{"formula": "HfSnGe2O8", "sg": "C222, no. 21", "xc": "WC", "remark": "doubtful: it includes the strain energy of another functional's geometry", "ΔH_mix relative to SnGeO4 (I-4m2) and HfGeO4 (I-4m2) [meV/atom]": 4.716}